Formula, System, Functional, Nearest-neighbor distance averaged over all atoms [Å], Thickness between the outermost atoms [Å], Unit-cell parameter a [Å], b-axis length [Å], Average distance between Te and its 3 nearest neighbours [Å], Average distance between S and its 3 nearest neighbours [Å]
WMoTe3S, sheet, PBEsol, 2.578, 3.798, 3.322, 6.235, 2.778, 2.385